DFT results

Crystal; Space group; Theory; V/N [Å^3/atom]
Nb₂N; I4₁/amd, No. 141; r2SCAN; 13.3
KAlC; P4/nmm, No. 129; r2SCAN; 23.4
(S2Cl3)2(SO4); C2; PBE+D3; 23.0
Pb₂OF₄; C2/c, No. 15; r2SCAN; 18.4
PbBiO₂F; P4/nmm, No. 129; optB86b-vdW; 16.2
CaLaCoO4; P4/mmm; r2SCAN; 12.1
KBaMn4P4; P4/mmm; r2SCAN; 21.0
LiLaMnTe₃; P6₃22, No. 182; r2SCAN; 30.1